As1 Br1 Cd2 [#156], +1% biaxial strain in the (0001) plane by MACE-MPA-0+D3(BJ) (machine-learned potential) → E_strained − E_unstrained 1.389 meV atom⁻¹, average in-plane stress (tensile positive) 0.703 GPa
paraelectric LiNbO3 [R-3c], +1.5% biaxial strain in the (0001) plane by SevenNet-0 (machine-learned potential) → E_strained − E_unstrained 3.441 meV atom⁻¹, average in-plane stress (tensile positive) 3.220 GPa
S1 Se2 Te1 Zr2, 2D sheet, +1% biaxial strain in its plane by SevenNet-l3i5 (machine-learned potential) → E_strained − E_unstrained 1.610 meV atom⁻¹, avg. in-plane σ2D (tension > 0) 0.602 N/m
Hf1 O6 Pb2 Ti1 [#25], -0.75% uniaxial strain along [010] by GGA-PBE → E_strained − E_unstrained 0.418 meV atom⁻¹, axial stress under uniaxial loading (tensile positive) -1.252 GPa
O8 Ta3 W1 [#65], +3% biaxial strain in the (001) plane by PET-OMat-S (machine-learned potential) → E_strained − E_unstrained 25.41 meV atom⁻¹, average in-plane stress (tensile positive) 11.15 GPa
Mo4S3Se4Te [Pm], +0.5% uniaxial strain along [010] by PBE+D3(BJ) → E_strained − E_unstrained 0.231 meV atom⁻¹, axial stress under uniaxial loading (tensile positive) 0.889 GPa
Cr2 Ge1 I2 Pb1, 2D sheet, +1.5% biaxial strain in its plane by PET-OMat-S (machine-learned potential) → E_strained − E_unstrained 2.462 meV atom⁻¹, avg. in-plane σ2D (tension > 0) 1.001 N/m
wurtzite GaAs, +2.4% uniaxial strain along [11-20] by GFN1-xTB (tight binding) → E_strained − E_unstrained 3.255 meV atom⁻¹, axial stress under uniaxial loading (tensile positive) 1.784 GPa
W3Mo [R-3m], +1.2% biaxial strain in the (11-20) plane by EAM (force field) → E_strained − E_unstrained 7.303 meV atom⁻¹, average in-plane stress (tensile positive) 5.998 GPa
Ba1 Ca1 O6 Ti2 [#123], +1% uniaxial strain along [110] by r²SCAN → E_strained − E_unstrained 1.011 meV atom⁻¹, axial stress under uniaxial loading (tensile positive) 2.944 GPa
Ge2 In1 Sb1 Te5 [#8], +3% biaxial strain in the (100) plane by GGA-PBE → E_strained − E_unstrained 9.411 meV atom⁻¹, average in-plane stress (tensile positive) 1.431 GPa
wurtzite AlP [#186], -2% uniaxial strain along [1-100] by GFN1-xTB (tight binding) → E_strained − E_unstrained 2.738 meV atom⁻¹, axial stress under uniaxial loading (tensile positive) -2.036 GPa
ZrO2 [P42/nmc], -1% biaxial strain in the (001) plane by SevenNet-l3i5 (machine-learned potential) → E_strained − E_unstrained 3.826 meV atom⁻¹, average in-plane stress (tensile positive) -5.234 GPa
O2 Ti1 [#227], -0.8% uniaxial strain along [001] by GFN1-xTB (tight binding) → E_strained − E_unstrained 0.138 meV atom⁻¹, axial stress under uniaxial loading (tensile positive) -0.257 GPa
cubic RuTe₂, +1% biaxial strain in the (001) plane by GGA-PBE → E_strained − E_unstrained 3.747 meV atom⁻¹, average in-plane stress (tensile positive) 2.613 GPa
As2 Ca1 Ga2 [#166], +1% uniaxial strain along [11-20] by GGA-PBE → E_strained − E_unstrained 0.600 meV atom⁻¹, axial stress under uniaxial loading (tensile positive) 0.892 GPa
Al7 Te10 [#155], +0.5% biaxial strain in the (10-10) plane by PET-OMat-S (machine-learned potential) → E_strained − E_unstrained 0.206 meV atom⁻¹, average in-plane stress (tensile positive) 0.180 GPa
Al2 Ga1 Ni9 [#123], +3% uniaxial strain along [100] by SevenNet-l3i5 (machine-learned potential) → E_strained − E_unstrained 3.761 meV atom⁻¹, axial stress under uniaxial loading (tensile positive) 3.673 GPa
Hf1 S4 Zr1, 2D sheet, +2% uniaxial strain in its plane, at right angles to a shortest lattice vector by PET-OMAD-S (machine-learned potential) → E_strained − E_unstrained 3.234 meV atom⁻¹, uniaxial membrane stress (negative in compression) 1.361 N/m
Ge1 Ni2 Si1 [#31], -2% biaxial strain in the (001) plane by PET-OMat-S (machine-learned potential) → E_strained − E_unstrained 7.189 meV atom⁻¹, average in-plane stress (tensile positive) -4.631 GPa
Hf1 Se8 Zr3 [#164], +1.5% biaxial strain in the (0001) plane by LDA → E_strained − E_unstrained 4.169 meV atom⁻¹, average in-plane stress (tensile positive) 1.961 GPa
AlInGa2O6 [P-3m1], +1% biaxial strain in the (0001) plane, other dimensions held by PET-MAD-S 1.6 (machine-learned potential) → E_strained − E_unstrained 3.371 meV atom⁻¹, average in-plane stress (tensile positive) 4.938 GPa
Mo1 Ru3 Si3 Zr2 [#38], +1.5% biaxial strain in the (001) plane, other dimensions held by PET-OMAD-S (machine-learned potential) → E_strained − E_unstrained 9.189 meV atom⁻¹, average in-plane stress (tensile positive) 6.430 GPa
Al2 Ge1 O7 Si1 [#8], -2.25% biaxial strain in the (001) plane, other dimensions held by PET-OMat-S (machine-learned potential) → E_strained − E_unstrained 12.35 meV atom⁻¹, average in-plane stress (tensile positive) -8.652 GPa